DFT results

DFT-r2SCAN run on orthorhombic Cu2CdHfSe4 [Ama2, orthorhombic] finished: average volume per atom = 24.7 A^3/atom
DFT-PBEsol run on monoclinic Si3C4 [C2/m, monoclinic], keeping the Ge3C4 lattice finished: calculated smallest valence-to-conduction band gap at the same k-point = 1.337 eV
SevenNet-l3i5 (machine-learned potential) run on monoclinic Co3Cu8 [C2/m, monoclinic] finished: average volume per atom = 11.6 A^3/atom
PET-OMat-S (machine-learned potential) run on BaYSi4 [P6/mmm] finished: average volume per atom = 22.2 A^3/atom
DFT-r2SCAN run on cubic NbFe2Si [Fm-3m, cubic] finished: optical reflectivity at a wavelength of 589 nm = 53.56 %, index of refraction at 589 nm = 5.982, absorption index k at 589 nm = 1.665, index of refraction at 193 nm = 1.734, absorption index k at 193 nm = 2.335
PBEsol+SOC run on tetragonal Ru2Co8In5Ga [I4/mmm, tetragonal] finished: D(E) averaged from about 0.4 eV below to about 0.4 eV above E_F = 0.983 states/eV per atom, maximum atom-resolved spin moment = 1.469 μB, magnitude of the largest atomic orbital magnetic moment = 0.080 μB
DFT-r2SCAN run on InTe, 2D sheet finished: minimum optical phonon frequency ω_min at the Γ point (imaginary modes negative) = 32.70 cm^-1
DFT-HSE06 run on orthorhombic Nb2WRe5 [Imm2, orthorhombic] finished: D(E) averaged from about 0.2 eV below to about 0.2 eV above E_F = 0.651 states/eV per atom
DFT-PBEsol run on monoclinic AgZnGaS3 [Cm, monoclinic], biaxially strained by -2% in the (001) plane finished: strain energy = 5.440 meV atom⁻¹, average in-plane stress (tensile positive) = -1.995 GPa
rSCAN run on tetragonal FeRh3Al2 [P4/mmm, tetragonal] finished: magnetic moment = 0.75 μ_B/atom
DFT-HSE06 run on orthorhombic TaCuAl [Imma, orthorhombic] finished: Debye temperature (elastic) = 448.6 K
PBEsol+SOC run on cubic LaPd3B [Pm-3m, cubic], keeping the YbPd3B lattice finished: calculated band gap E_g = 0.00 eV
GFN1-xTB (tight binding) run on ST12 Ge finished: bulk modulus B_0 = 59 GPa [experiment: bulk modulus 76 GPa (Ge-III, st12, pressure derivative fixed at 5, compression)]
MS1 run on cubic MnAl [Pm-3m, cubic] finished: magnetic moment = 1.56 μ_B/atom
r²SCAN+D3(BJ) run on monoclinic NbSe3 [P21/m, monoclinic] finished: density = 6.443 g cm⁻³, average distance from each atom to its closest neighbor = 2.573 Å, cell length a = 5.234 Å, b = 3.479 Å, unit cell dimension c = 9.420 Å, β angle of the conventional unit cell = 97.61 degrees [experiment: NbSe3 (monoclinic, Pm): density 6.406 g/cm³]
GW (G0W0@PBE) run on tetragonal CaWO4, +3% strain along [001], no Poisson relaxation finished: calculated band gap E_g = 6.13 eV
r²SCAN+rVV10 run on trigonal NbTiMoS6 [P3m1, trigonal], biaxially strained by +1% in the (0001) plane (remark: doubtful: the average over energy may be far from the value at the Fermi level itself, and can even change the other way) finished: D(E) averaged from about 0.2 eV below to about 0.2 eV above E_F = 0.499 states/eV per atom
DFT-HSE06 run on β-MgMoO4 finished: distance from magnesium to the closest atom in its first coordination shell = 2.030 Å, first-shell Mg bond distance (max.) = 2.180 Å
MACE-MPA-0 (machine-learned potential) run on Rb2Ag2HfSe4 [C222], on the lattice of Rb2Ag2HfS4 finished: bulk modulus B_0 = 25 GPa
DFT-PBEsol run on C40 CrSi2 [P6222, hexagonal], biaxially strained by -1.5% in the (0001) plane finished: strain energy = 7.763 meV atom⁻¹, average in-plane stress (tensile positive) = -7.358 GPa
HSE06+D3 run on trigonal Ga3AlSe2S2 [P3m1, trigonal], uniaxial strain ε = -1.2% along [1-100] finished: calculated smallest valence-to-conduction band gap at the same k-point = 2.701 eV, hole effective mass (harmonic mean over directions) = 0.535 m₀, strain energy = 1.113 meV atom⁻¹, uniaxial stress σ (positive in tension) = -1.217 GPa
DFT-PBEsol run on cubic Co3Si [Pm-3m, cubic], spin polarisation off finished: average volume per atom = 10.1 A^3/atom
PET-OMAD-S (machine-learned potential) run on rhombohedral MgScS2 [R-3m, rhombohedral] finished: bulk modulus B_0 = 88 GPa
DFT-HSE06 run on tetragonal Ta4BC [P4/mbm, tetragonal] finished: D(E) averaged from about 0.4 eV below to about 0.4 eV above E_F = 0.365 states/eV per atom
DFT-PBEsol run on trigonal Rh2Pt7 [P-31m, trigonal] finished: minimum optical phonon frequency ω_min at the Γ point (imaginary modes negative) = 78.41 cm^-1
PET-OMat-S (machine-learned potential) run on orthorhombic GdY2Ag3In3 [Amm2, orthorhombic], +1% (001) biaxial strain, out-of-plane dimension fixed finished: strain energy = 2.149 meV atom⁻¹, average in-plane stress (tensile positive) = 1.401 GPa
DFT-r2SCAN run on tetragonal SrFe2Se4 [I4/m, tetragonal], biaxially strained by +1.6% in the (001) plane (remark: doubtful) finished: average volume per atom = 25.3 A^3/atom
DFT-PBEsol run on MnFeIr2Co2In2 [P-4m2] finished: average volume per atom = 14.1 A^3/atom
optB86b-vdW+SOC run on cubic Cs2KTiF6 [Fm-3m, cubic] finished: maximum atom-resolved spin moment = 0.909 μB, magnitude of the largest atomic orbital magnetic moment = 0.095 μB
MGGAC run on FeCo4Ni2 [R3m], -1.5% biaxial strain in the (0001) plane finished: D(E) averaged from about 0.2 eV below to about 0.2 eV above E_F = 0.784 states/eV per atom, spin polarization near E_F = -68.02 %, maximum atom-resolved spin moment = 2.724 μB
r²SCAN+rVV10 run on monoclinic GeSbTe3 [P21/m, monoclinic] finished: distance from germanium to the closest atom in its first coordination shell = 2.763 Å, first-shell Ge bond distance (max.) = 3.130 Å
DFT-PBEsol run on tetragonal CsNaMnCl4Br2 [I-4m2, tetragonal] finished: m_e* = 0.71 m₀